With r2SCAN, we obtain for Ti4WIn3 in P4/mmm an a of 3.216 Å and a lattice parameter c of 14.17 Å.